Computed values

Within transition-state theory on rev-vdW-DF2//r2SCAN+rVV10, H2 adsorbed on a full inhibitor layer of butylphosphonic acid (bound by BuPO3H2 + OH* → PC4H10O3* + H2O; 3.4 per nm²) on non-crystalline SiO2 with 4.1 surface OH groups per square nanometer (simulation cell cross-section 1.45 nm²) (remark: r2SCAN+rVV10 missed its lab check on layers' densities and losses; one patch of a glass that a learned potential made; the slab has a lower form) is found to have a log10 of the rate constant for non-dissociative desorption in s⁻¹ at 450 °C of 13.1.